DFT results

| Compound | Space group | Case | measured | Functional | Remark | Result |
|---|---|---|---|---|---|---|
| SnSi$_7$ | #215 | - | - | BLYP | - | mixing enthalpy (reference states: Si and Sn, both in space group Fd$\bar{3}$m) 96.40 meV per atom |
| Mg3Cd5Se2Te6 | Cm | As substituting for Te (site 6 of 6), 1 in 18 | - | DFT (LDA) | doubtful | net spin magnetic moment per cell 0.213 μB; highest spin moment of any atom 0.036 μB |
| zinc-blende InBi | - | (110) slab, 12.1 Å film | - | DFT-PBE | - | ⟨d$_{NN}$⟩ 2.948 Å; extent of the slab's atomic coordinates along the surface normal 10.25 Å; min. internuclear distance 2.928 Å |
| Zn$_2$GaAl$_3$O$_8$ | #166 | neutral zinc-on-aluminum antisite, 28-atom cell, from the pure elements | - | PET-OMat-S (machine-learned potential) | - | ΔE$_f$ 5.71 eV |
| HfMoAs$_4$ | #8 | - | - | DFT-PBEsol | - | volume 17.9 Å^3/atom |
| W$_2$S$_3$Se | #6 | freestanding sheet, 2 layers | - | PBE+D3(BJ) | - | ⟨d$_{NN}$⟩ 2.428 Å; separation of the outermost nuclei along the surface normal 9.751 Å; mean interlayer spacing ⟨d⟩ 6.212 Å |
| SrCaTi2O6 | Fm-3m | - | - | optB88-vdW | - | polycrystalline shear modulus in the Voigt-Reuss-Hill approximation 112.2 GPa; Young's modulus E in the Hill approximation 279.1 GPa; VRH Poisson's ratio 0.244; speed of sound (longitudinal, polycrystalline) 8.603 km s⁻¹; transverse wave speed c$_T$ in a polycrystalline solid 5.006 km s⁻¹; Debye temperature derived from elastic moduli 725.3 K |
| NbMoCr2N2 | P4mm | (110) surface, 6.4 Å film | - | DFT (LDA) | doubtful | vacuum work function 4.16 eV |
| In4TeSeS2 | Pm | sheet, 1 layer | - | rev-vdW-DF2 | - | hole conductivity effective mass (directional harmonic mean) 0.239 m₀ |
| MgZnO$_2$ | #160 | (11$\bar{2}$0) slab, 8.2 Å film | - | DFT (LDA) | - | electron affinity (EA) 4.13 eV |
| L11 PtCo | R-3m | (11-20) surface, 5.4 Å film | - | DFT-PBEsol | - | net magnetization 1.17 μ_B/atom |
| HfZr$_5$N$_6$ | #10 | neutral oxygen interstitial defect, 24-atom cell | - | DFT-PBEsol | - | greatest distance moved by any host atom 0.278 Å |
| zircon-type ScPO$_4$ | #141 | silicon substitutional on phosphorus, 1 in 6 | - | DFT-r2SCAN | - | cell parameter a 6.604 Å; c 5.836 Å; average distance from the dopant site to its 4 nearest neighbors 1.617 Å; relative change in volume per atom 0.964 % |
| LiMg$_7$ | #187 | copper substitutional on magnesium (site 3 of 3), under +0.5% of biaxial strain in the (0001) plane, 1 in 21 | - | DFT (LDA) | - | average DOS within approximately ±0.4 eV of the Fermi level 0.373 states/eV per atom |
| HfRuTiN3 | Imm2 | (010) surface, 6.2 Å film | - | rev-vdW-DF2 | - | calculated band gap 0.00 eV |
| β-Ge3N4 | P63/m | (0001) surface, 6.2 Å film | - | DFT (LDA) | - | ionization potential (IP) 6.46 eV |
| Ba$_3$Al$_2$Si$_2$ | #71 | (010) slab, 7.7 Å film | - | DFT-PBE | - | vacuum work function 3.12 eV |
| RuCoNiPt$_2$Al$_5$ | #38 | - | - | DFT-PBEsol | - | net magnetization 0.10 μ_B/atom |
| CaAg | #63 | (001) slab, 9.1 Å film | - | DFT-r2SCAN | - | surface energy 0.73 J/m^2 |
| Hf$_3$Ti$_3$N$_4$O$_6$ | #38 | chlorine substitutional on oxygen (next to 4 Ti), 8.33% Cl | - | DFT-r2SCAN | - | cell parameter a 10.29 Å; b-axis length 4.016 Å; c 10.18 Å; average distance from the dopant site to its 4 nearest neighbors 2.608 Å; relative change in volume per atom 3.335 % |
| Zn6S4SeTe | P3m1 | Al substituting for Zn (site 5 of 6), 4.17% Al | - | PBE+D3(BJ) | - | calculated HOMO-LUMO gap 0.000 eV |
| In5GaSe6 | - | sheet | - | DFT-PBE | doubtful: it includes the strain energy of another functional's geometry | ΔE$_{mix}$ vs. isostructural 2D GaSe and 2D InSe 4.525 meV per atom |
| AlCu | #166 | silver substitutional on copper, 1 in 16 | - | DFT-PBEsol | - | average DOS within approximately ±0.4 eV of the Fermi level 0.317 states/eV per atom |
| WSeTe | #186 | phosphorus substitutional on selenium, 1 in 8 | - | DFT (LDA) | - | calculated widest gap in the density of states around E$_F$ 0.281 eV; calculated HOMO-LUMO gap 0.000 eV |
| Hf2Zr2P4I3Cl | - | sheet | - | HSE06@PBE | doubtful: the step to a band edge, which was taken from another method's bands, may not hold here | electron affinity (EA) 3.92 eV |
| Ta$_2$O$_5$ | #65 | (010) slab, 19.7 Å film | - | DFT-r2SCAN | - | ionization potential (IP) 5.90 eV |
| rock-salt ZrN | Fm-3m | (001) surface, 11.4 Å film | ZrN (Fm-3m): work function 3.9 eV | DFT-r2SCAN | - | vacuum work function 2.16 eV |
| IrV | - | slab cut parallel to the (110) plane, about 8 Å thick, with Al for the outermost Ir | - | DFT-PBEsol | - | vacuum work function 4.47 eV |
| In$_4$ScAlAs$_4$N$_2$ | #156 | - | - | DFT-PBEsol | - | volume 22.4 Å^3/atom |
| Co$_2$NiSi$_6$ | #164 | - | - | WC | - | average DOS within approximately ±0.4 eV of the Fermi level 0.228 states/eV per atom |
| CaMnSi | P4/nmm | (100) surface, 7.9 Å film | - | DFT (LDA) | doubtful: it includes the strain energy of another functional's geometry | surface energy 1.33 J/m^2 |
| corundum-type Ti2O3 | R-3c | (0001) surface, 9.3 Å film | Ti2O3 (R-3c): work function 3.9 eV (single crystal, (10-12) face, UHV cleaved) | DFT (LDA) | - | vacuum work function 3.39 eV |